## Mo diffusing along the Rh(111)/TiN(111) CSL interface (Ti termination), coincidence-site match of 16:13 surface cells, θ = 13.9°, TiN strain -0.4%, -0.4%
RPBE results
remark: the same calculation in r2SCAN missed its lab check; an idealized interface; metastable, as the host can rebuild around the defect
segregation energy from the energetically most favorable site in bulk rhodium (negative if exothermic): 0.18 eV